Computed values

Within DFT (r2SCAN), an O atom (bonded to 3 In and 1 Zn; 3.93 Å from the defect) at an O vacancy holding two H (charge 0; as two H on metals; the missing O was bonded to 2 In and 1 Zn; nearest metals In at 2.1 Å, In at 2.1 Å, Zn at 2.2 Å, In at 3.2 Å and Zn at 3.2 Å) in a-In–Ga–Zn–O with cation ratio In:Ga:Zn = 5:1:3 (remark: not checked against measurements; a learned potential made the glass; with the core hole its sign may differ) is found to have an initial-state O 1s core-level binding energy shift relative to the O average in the defect-free film of -0.01 eV and an initial-state chemical shift of the O 1s XPS binding energy from the same atom's defect-free value of -0.15 eV.

An O atom (bonded to C; one of 3 alike) of intact adsorbed Mo(CO)6 on bare RuAl(110) (coverage 1.00 per nm²) was studied in r2SCAN+rVV10 (remark: at best metastable, as a reacted form is lower), where its internuclear distance of the oxygen-carbon bond equals 1.14 angstrom and its vertical distance above the highest heavy atom of the adsorbate-free surface equals 4.6 angstrom.

RhCl(PF3)2* → RhCl(PF3)* + PF3* on Si-terminated RhSi(011) (MnP-type, b < a < c) was studied in RPBE//rev-vdW-DF2 (remark: it probably has a faster way to split), where its activation energy (E_a) relative to the adsorbed reactant state equals 0.87 eV and its transition-state energy relative to the gas-phase reactant equals -1.61 eV.

An O atom (bonded to 1 In, 1 Ga and 1 Zn; 3.82 Å from the defect) at interstitial H (charge +1; as a hydroxyl; nearest metals Zn at 2.3 Å, Zn at 2.6 Å, Zn at 2.6 Å, In at 2.7 Å and In at 2.8 Å) in amorphous In-Ga-Zn oxide (In:Ga:Zn = 1:1:2) was studied in HSE06 on r2SCAN geometries (remark: such values missed their lab check; a learned potential made the glass), where its ¹⁷O quadrupolar coupling constant C_Q equals 5.92 MHz.

PdTl2 (I4/mcm) (r2SCAN lattice parameters and atomic positions) was studied in hybrid DFT (HSE06), where its ⟨v_F⟩ equals 9.50 ×10⁵ m/s.

Within transition-state theory on optB88-vdW//r2SCAN+rVV10, the reaction O-H* + GaMe3 → O-GaMe2* + CH4 (GaMe3 = trimethylgallium) on amorphous Al2O3 with 7.2 OH per nm² (1.11 nm² cell, gas at 10 Pa) (remark: r2SCAN+rVV10 missed its lab check on sticking probabilities; includes a surface proton's move; one patch of a glass that a learned potential made; the slab has a lower form) is found to have a k_B T² d ln k/dT for the reaction from the adsorbed state at 250 °C of 0.28 eV and a log10 of the forward rate constant from the adsorbed state (s⁻¹) at 250 °C of 10.3.

the transition structure for formation of MoHF4 and SiH3SiH2F via gas-phase ligand exchange of MoF5 with Si2H6 (doublet pathway) was studied in ωB97X-V, where its r_Si–F (forming bond) equals 1.94 angstrom and its BO_Mayer(Si–F) of the forming bond equals 0.47.

Within DFT (r2SCAN), an O atom (bonded to 2 Ga and 1 Zn; 2.87 Å from the defect) at an O vacancy holding one H (charge +1; as H on metal; the missing O was bonded to 1 Ga and 3 Zn; nearest metals Zn at 1.7 Å, Zn at 1.9 Å, Zn at 2.1 Å, Ga at 2.7 Å and In at 3.5 Å) in a-In–Ga–Zn–O with cation ratio In:Ga:Zn = 1:2:1 (remark: not checked against measurements; a learned potential made the glass; without the cell's charged background, about 0.2 eV higher per unit of positive charge; with the core hole its sign may differ) is found to have an initial-state O 1s core-level binding energy shift relative to the O average in the defect-free film of -0.01 eV and an initial-state chemical shift of the O 1s XPS binding energy from the same atom's defect-free value of -0.01 eV.

the gas-phase reaction SnF4(OMe2) → SnF4 + Me2O was studied in PBE0-D3(BJ) (remark: not checked against measurements), where its BDE_298 equals 79.0 kJ/mol and its reaction entropy change at 298 K, 1 bar equals 148 J/(mol K).

Within r2SCAN+rVV10, a 3-atom Al cluster on bare Si(100), with buckled dimers (p(2×2)) (unreacted with the surface) (remark: this method missed its lab check) is found to have an energy of the heaped or upright form less the flat-lying form of 1.86 eV.

the gas-phase dissociative electron attachment e⁻ + AlH2(NEt2) → AlH(NEt2) + H⁻ was studied in r2SCAN-D4//ωB97X-D3(BJ) (remark: not checked against measurements), where its thermochemical onset at 0 K equals 2.76 eV.

Within DFT (r2SCAN), oxygen-deficient wurtzite ZnO (6.25% of O sites vacant, no charge compensation) (Zn48O45 cell at zero stress, uniform ferroelectric switching through the h-BN-like structure) (remark: the same calculation in r2SCAN+rVV10 missed its lab check; real films switch at far lower fields) is found to have a homogeneous-switching coercive field from the path's steepest slope, forward of 19.9 MV/cm and a backward intrinsic coercive field (maximum-slope estimate from the switching path) of 20.2 MV/cm.